According to rev-vdW-DF2, the band of the Si-Si stretch of SiH3 bonded to Si (mixed with the motion of the slab's own bonds; one mode per cell) at the reacting site after the step SiH4(g) → SiH3* + H* (at two neighbouring top atoms (bare Si and bare Si)) on otherwise H-terminated Si(111) (1.2 nm² supercell) (remark: the product may have lower forms) has a harmonic frequency of 444 cm-1.
According to HSE06 at r2SCAN's lattice, the boron–boron complex (B_Si–B_Si) in quartz (silicon dioxide) (space group P3221) (charge -1, C1 symmetry, local vibrational mode: the 3rd highest of 3, shared by the defect's B and B, in a phonon gap) (remark: its lab check passed, but had no case like this; may lie within the host's longitudinal optical band) has a harmonic vibrational frequency of 918 cm-1.